DFT results

A gallium substitutional on germanium (GaGe) (site 3 of 6) in ordered Sn0.1Ge0.6Si0.3 (R3m, No. 160) (1 in every 18 substituted) was studied in r2SCAN meta-GGA, where its lattice constant a equals 4.008 Å, its lattice constant c equals 49.67 Å, its mean distance from the doped site to its 4 nearest neighbours equals 2.440 Å and its change in volume per atom equals -0.183 %. A lanthanum substitutional on barium (LaBa) in AsAuBa (P63/mmc, No. 194) (1 in every 8 substituted) was studied in DFT (PBEsol), where its lattice constant a equals 4.523 Å, its lattice constant c equals 8.912 Å, its mean distance from the doped site to its 12 nearest neighbours equals 3.366 Å and its change in volume per atom equals -2.000 %. Within DFT (PBEsol), an oxygen substitutional on nitrogen (ON) (next to 3 Ga and 3 Sc) in GaInN3Sc (P3m1, No. 156) (3.7% O substitution) is found to have a lattice constant a of 3.163 Å, a lattice constant c of 7.676 Å, a mean distance from the doped site to its 6 nearest neighbours of 2.273 Å and a change in volume per atom of 0.469 %. Within DFT (PBEsol), ordered Ta0.5Nb0.5P (P-6m2, No. 187) is found to have a lattice constant a of 3.287 Å, a lattice constant c of 6.639 Å, a density of 8.976 g/cm³, a mean distance to the nearest neighbour of 2.521 Å and a shortest distance between two atoms of 2.520 Å. Within DFT (PBEsol), AgBr2Cl3Na4 (Immm, No. 71) is found to have a lattice constant a of 4.028 Å, a lattice constant b of 5.721 Å, a lattice constant c of 20.04 Å, a density of 3.350 g/cm³, a mean distance to the nearest neighbour of 2.785 Å and a mean distance from Na to its 6 nearest neighbours of 2.869 Å. A copper substitutional on palladium (CuPd) (site 2 of 2) in Co4Pd3 (C2/m, No. 12) (6.67% Cu substitution) was studied in DFT (PBEsol), where its lattice constant a equals 11.04 Å, its lattice constant b equals 2.613 Å, its lattice constant c equals 6.351 Å, its mean distance from the doped site to its 12 nearest neighbours equals 2.623 Å and its change in volume per atom equals -0.752 %. An indium substitutional on magnesium (InMg) in Bi2CaMg2 (P-3m1, No. 164) (1 in every 12 substituted) was studied in r2SCAN meta-GGA, where its lattice constant a equals 4.776 Å, its lattice constant c equals 7.691 Å, its mean distance from the doped site to its 4 nearest neighbours equals 3.047 Å and its change in volume per atom equals 1.145 %. TaNbC2 (C2/m) was studied in DFT (PBEsol), where its lattice constant a equals 10.42 Å, its lattice constant b equals 3.142 Å, its lattice constant c equals 5.447 Å, its density equals 11.26 g/cm³, its mean distance to the nearest neighbour equals 2.216 Å and its β of the conventional cell equals 100.0 °.